{"compound": "nickel tin antimonide Ni₉Sn₂Sb", "space_group": "No. 139", "system": "neutral Ni vacancy defect (Vac_Ni) (site 3 of 4), 48-atom cell, from the pure elements", "method": "HSE06", "remark": "doubtful: it includes the strain energy of another functional's geometry", "ΔE_f [eV]": 0.47}
{"compound": "La₂Zn₄GaAl₃ intermetallic", "space_group": "No. 115", "system": "neutral Zn on the La site (Zn_La), 30-atom cell, from the pure elements", "method": "HSE06", "remark": "doubtful: it includes the strain energy of another functional's geometry", "ΔE_f [eV]": 4.38}
{"compound": "ScMg₂SbO₆", "space_group": "No. 146", "system": "neutral Sb vacancy defect (Vac_Sb), 40-atom cell, from the pure elements", "method": "optB88-vdW", "remark": "doubtful: it includes the strain energy of another functional's geometry", "ΔE_f [eV]": 12.53}
{"compound": "Hg3ZnSe2Te2", "space_group": "R3m", "system": "neutral Zn vacancy, 32-atom cell, from the pure elements", "method": "HSE06", "remark": "doubtful: it includes the strain energy of another functional's geometry", "ΔE_f [eV]": 2.51}
{"compound": "Ba₂GeTe₅", "space_group": "No. 8", "system": "neutral Te vacancy defect (Vac_Te) (site 3 of 4), 32-atom cell, from the pure elements", "method": "HSE06", "remark": "doubtful: it includes the strain energy of another functional's geometry", "ΔE_f [eV]": 0.10}
{"compound": "Nb₆AlGa intermetallic", "space_group": "No. 200", "system": "neutral Nb on the Ga site (Nb_Ga), 32-atom cell, from the pure elements", "method": "r2SCAN", "ΔE_f [eV]": 0.44}
{"compound": "cobalt gallium germanide Co₆Ga₅Ge", "space_group": "No. 65", "system": "neutral Ga vacancy defect (Vac_Ga) (site 1 of 3), 36-atom cell, from the pure elements", "method": "SevenNet-l3i5 (machine-learned potential)", "ΔE_f [eV]": 1.87}
{"compound": "Ca₅P₃H", "space_group": "No. 193", "system": "neutral P vacancy defect (Vac_P), 36-atom cell, from the pure elements", "method": "LDA", "remark": "doubtful: it includes the strain energy of another functional's geometry", "ΔE_f [eV]": 4.07}
{"compound": "Mn₇Fe intermetallic", "space_group": "No. 225", "system": "neutral Fe vacancy defect (Vac_Fe), 32-atom cell, Mn-rich", "method": "PBEsol", "ΔE_f [eV]": 2.80}
{"compound": "WPt6Zn", "space_group": "P4/mmm", "system": "neutral Pt vacancy (next to 8 Pt, 2 W and 2 Zn), 32-atom cell, from the pure elements", "method": "r2SCAN+SOC", "remark": "doubtful: it includes the strain energy of another functional's geometry", "ΔE_f [eV]": 1.52}
{"compound": "CaPdIn intermetallic", "space_group": "No. 157", "system": "neutral interstitial N atom (Nᵢ), 27-atom cell, from the pure elements", "method": "PBEsol", "ΔE_f [eV]": 0.47}
{"compound": "TaW2", "space_group": "I4/mmm", "system": "neutral W vacancy, 27-atom cell, W-rich", "method": "HSE06", "remark": "doubtful: it includes the strain energy of another functional's geometry", "ΔE_f [eV]": 4.37}